At the transition-state theory on HSE06-D3(BJ)//r2SCAN+rVV10 level, the etch step (*O)3SiF + H2O(g) → (*O)2SiF(OH) + *OH (H2O breaking the Si-O back bond) on α-quartz SiO2(10-10) with a vicinal silanol density of 7.6 nm⁻² (computational cell spanning 1.31 nm² in the surface plane) (remark: r2SCAN+rVV10 missed its lab check on barriers) shows a log₁₀[r(1 Torr, 250 °C)/s⁻¹] for reaction from the gas phase (r per free site) of -7.0, a log₁₀[r(1 Torr, 600 °C)/s⁻¹] for reaction from the gas phase (r per free site) of -3.5, a log10 of the rate constant in s⁻¹ for reaction from the adsorbed state at 25 °C of -14.3, a log10 of the rate constant in s⁻¹ for reaction from the adsorbed state at 250 °C of -3.1 and a log10 of the rate constant in s⁻¹ for reaction from the adsorbed state at 600 °C of 2.9.